When the Nb(110) (Im-3m)/Ca4P2O(001) (I4/mmm) interface, coincidence cell 2 is calculated with r2SCAN+rVV10 (remark: this method failed a lab check: work of separation), the work of separation is 1.40 J/m².
We ran r2SCAN+rVV10 on the BeS(110) (F-43m)/Ba2PbO4(110) (I4/mmm) interface, coincidence cell 2 and found that its work of separation is 1.37 J/m², its shortest distance across is 1.50 Å and its interface dipole is 1.61 eV.
When the BaO2(001) (I4/mmm)/InP(100) (F-43m) interface is calculated with r2SCAN+rVV10, the work of separation is 0.478 J/m², the shortest distance across is 2.43 Å and the interface dipole is -0.985 eV.
We ran r2SCAN+rVV10 on the AlAs(110) (F-43m)/Sb2AsS2(20-1) (C2/m) interface and found that its work of separation is 0.427 J/m², its shortest distance across is 2.31 Å and its interface dipole is 0.789 eV.
We ran r2SCAN+rVV10 on Bi(0001) on top of Al2O3(100) (β-gallia structure) (remark: this method failed a lab check: a work of adhesion's change between two substrates) and found that its work of separation is 0.290 J/m² and its work of adhesion (at most twice the metal's surface energy) is 0.286 J/m².
We ran r2SCAN+rVV10 on P4/mmm NbIr(101) on Pmmn RuB2(001), fit 2 and found that its work of separation is 4.20 J/m², its shortest distance across is 2.16 Å and its contact potential is 0.676 eV.
We ran r2SCAN+rVV10 on the CoB(001) (Pnma)/TaN(100) (Fm-3m) interface and found that its work of separation is 3.66 J/m², its shortest distance across is 1.90 Å and its contact potential is 1.87 eV.
When the CdS(110) (F-43m)/SrHfO3(001) (Pnma) interface is calculated with r2SCAN+rVV10, the work of separation is 1.22 J/m², the shortest distance across is 2.32 Å and the interface dipole is 0.778 eV.
When the Lu2SiO5(10-1) (C2/c)/SnO2(110) (P42/mnm) interface is calculated with r2SCAN+rVV10, the work of separation is 1.48 J/m², the shortest distance across is 2.06 Å and the interface dipole is -1.06 eV.
When the Bi2Se3O10(110) (C2/c)/BiOF(001) (P4/nmm) interface is calculated with r2SCAN+rVV10, the work of separation is 0.380 J/m², the shortest distance across is 2.23 Å and the interface dipole is 0.338 eV.
We ran r2SCAN+rVV10 on the BaPdS2(010) (Cmcm)/BN(0001) (P63/mmc) interface and found that its work of separation is 0.360 J/m², its shortest distance across is 3.15 Å and its interface dipole is 0.167 eV.
We ran r2SCAN+rVV10 on the Nb3Au(111) (Pm-3n)/Cu(111) (Fm-3m) interface, coincidence cell 2 and found that its work of separation is 3.44 J/m², its shortest distance across is 2.46 Å and its contact potential is -0.927 eV.
We ran r2SCAN+rVV10 on P-4m2 InGaAs2(100) [zincblende (110)] on Cmce Ba2PdF6(100) and found that its work of separation is 0.851 J/m², its shortest distance across is 2.20 Å and its interface dipole is 1.13 eV.
We ran r2SCAN+rVV10 on the SiB3(010) (Imma)/LiAlGe(110) (F-43m) interface and found that its work of separation is 2.18 J/m², its shortest distance across is 2.08 Å and its interface dipole is 2.06 eV.
When the CaTi2O4(001) (Cmcm)/Au(111) (Fm-3m) interface is calculated with r2SCAN+rVV10, the work of separation is 2.04 J/m², the shortest distance across is 2.87 Å and the contact potential is -2.59 eV.
We ran r2SCAN+rVV10 on the Na2PtO2(001) (Immm)/ScPtSb(110) (F-43m) interface and found that its work of separation is 1.06 J/m², its shortest distance across is 2.15 Å and its interface dipole is -2.46 eV.
When the Gd2BiO2(103) (I4/mmm)/Mg(10-10) (P63/mmc) interface is calculated with r2SCAN+rVV10, the work of separation is 1.09 J/m², the shortest distance across is 1.97 Å and the contact potential is 0.290 eV.
When Fm-3m CaO(100) on Cmc21 Mg2PN3(100) is calculated with r2SCAN+rVV10, the work of separation is 0.708 J/m², the shortest distance across is 2.15 Å and the interface dipole is -0.752 eV.
When the Ca5P3O12F(10-11) (P63/m)/TiO2(101) (P42/mnm) interface is calculated with r2SCAN+rVV10, the work of separation is 0.898 J/m², the shortest distance across is 1.97 Å and the interface dipole is -1.31 eV.
We ran r2SCAN+rVV10 on the SrTl(110) (Pm-3m)/Sm2O2Se(01-11) (P-3m1) interface (remark: this method failed a lab check: work of separation) and found that its work of separation is 0.845 J/m².
When P-6m2 WN(10-10) on I41/amd Mo2N(001) is calculated with r2SCAN+rVV10, the work of separation is 2.57 J/m², the shortest distance across is 2.10 Å and the contact potential is 1.27 eV.
We ran r2SCAN+rVV10 on the Ni2Si(001) (Pnma)/YOF(0001) (R-3m) interface, coincidence cell 2 (remark: this method failed a lab check: work of separation) and found that its work of separation is 0.540 J/m².
We ran r2SCAN+rVV10 on the Ge(110) (Fd-3m)/TiNiSn(110) (F-43m) interface and found that its work of separation is 3.11 J/m², its shortest distance across is 2.32 Å and its interface dipole is 0.175 eV.
We ran r2SCAN+rVV10 on the WSe2(0001) (P63/mmc)/Ba2TiSi2O8(100) (P4bm) interface and found that its work of separation is 0.269 J/m², its shortest distance across is 2.93 Å and its interface dipole is 0.343 eV.